Computed values

compound	space group	theory	remark	magnetic moment [μ_B/atom]
LaZnSiSb	P4/nmm, tetragonal	r2SCAN+rVV10	-	0.00
Au2IrO3	P6/mmm	DFT (r2SCAN)	-	0.00
Ga₇Al₄As₁₁	P3m1, trigonal	DFT (r2SCAN)	-	0.00
Th₃SiPON	R3m, rhombohedral	DFT (r2SCAN)	-	0.00
CaSn₂Se₄F₂	P-3m1, trigonal	DFT (r2SCAN)	-	0.00
ScGa5As	P-1	DFT (r2SCAN)	-	0.00
BiO₂	C2/c, monoclinic	r2SCAN+rVV10	-	0.00
Li₂TaO₃	P-1, triclinic	DFT (r2SCAN)	-	0.00
LiNbRu₂	Fm-3m, cubic	DFT (r2SCAN)	-	0.00
CuMgNiCoSe₄	P4/nmm, tetragonal	r2SCAN+rVV10	-	0.00
InTaO	C2/m	DFT (r2SCAN)	-	0.00
Sr₄CoN₃	P4₂/mmc, tetragonal	DFT (r2SCAN)	the magnetic order is undecided	0.35